Q: What does DFT (PBEsol) give for a neutral Ti vacancy (site 3 of 3) in RbTi5Se8 (C2/m) (28-atom cell) (remark: doubtful: it relaxed to a cell whose proportions differ from the given one's by over 8%)?
A: The near-Fermi-level density of states (DOS, window half-width ≈ 0.4 eV) is 0.575 states/eV per atom.

Q: What does rVV10 give for triclinic NbMo₃Se₇Te (P1, no. 1)?
A: The near-Fermi-level density of states (DOS, window half-width ≈ 0.4 eV) is 0.414 states/eV per atom.

Task: estimate the r2SCAN meta-GGA result for Sr2Ag3ZnAl4 (C222).
Answer: near-Fermi-level density of states (DOS, window half-width ≈ 0.4 eV) 0.434 states/eV per atom

Q: What does r2SCAN meta-GGA give for triclinic Ti₁₀ON (P1̄, no. 2)?
A: The near-Fermi-level density of states (DOS, window half-width ≈ 0.4 eV) is 0.768 states/eV per atom and the ΔH_mix relative to Ti₅O (C2/c) and Ti₅N (C2/c) is -2.886 meV per atom.

Q: What does r2SCAN meta-GGA give for cubic ordered Hf₀.₅Zr₀.₅Ta₂ (F4̄3m, no. 216)?
A: The near-Fermi-level density of states (DOS, window half-width ≈ 0.4 eV) is 1.871 states/eV per atom.

Q: What does DFT (PBEsol) give for tetragonal Mg₅Pt₂₀Zn₁₃Sn₂ (I4, no. 79) (two dopants in close proximity)?
A: The near-Fermi-level density of states (DOS, window half-width ≈ 0.4 eV) is 0.228 states/eV per atom.

Q: What does r2SCAN meta-GGA give for RuIr3Co3 (P63/m)?
A: The near-Fermi-level density of states (DOS, window half-width ≈ 0.4 eV) is 1.090 states/eV per atom, the spin polarisation in the vicinity of the Fermi level is 0.87 % and the maximum spin magnetic moment on a single atom is 1.896 Bohr magnetons.

Task: estimate the r²SCAN+D3(BJ) result for a neutral indium vacancy in tetragonal AuAgIn (I4mm, no. 107) (27-atom simulation cell).
Answer: near-Fermi-level density of states (DOS, window half-width ≈ 0.4 eV) 0.303 states/eV per atom